compound; system; theory; remark; result
SiH(NMe2)3 adsorbed on bare θ-TaN(0001), ending in Ta; intact molecule, surface coverage 1.12 nm^-2; vdW-DF2; "the surface is metastable, as it has a lower form; at best metastable, as a reacted form is lower in r2SCAN+rVV10"; shortest bond from adsorbate N to surface Ta 2.38 Å
low-density amorphous InGaZnO4 (5.24 g/cm³); "O atom (bonded to 1 In and 3 Zn; to 2 In and 2 Zn without the defect; 2.95 Å from the defect) at interstitial H (charge -1; as H on metal; nearest metals Zn at 1.7 Å, Zn at 1.8 Å, Ga at 3.3 Å, In at 3.5 Å and In at 3.6 Å)"; DFT-r2SCAN; "not checked against measurements; a learned potential made the glass; usually not the lowest form at this charge; includes a lasting rearrangement of the glass; without the cell's charged background, about 0.2 eV higher per unit of positive charge; with the core hole its sign may differ"; "ΔEB(O 1s, initial state) with respect to the pristine-film O average -0.14 eV; initial-state ΔBE(O 1s) vs. the same atom without the defect 0.18 eV"